Simulation summary

gaseous IrH⁺, quartet, cation of: iridium monohydride by ωB97M-V//ωB97X-D3(BJ) (remark: the doublet is spin-contaminated, so the true gap may differ much) -> electronic spin-state splitting E_doublet − E_quartet 0.31 eV
gaseous MoCpH2, name: (cyclopentadienyl)dihydridomolybdenum by r2SCAN-D4//ωB97X-D3(BJ) -> electronic spin-state splitting E_doublet − E_quartet 0.21 eV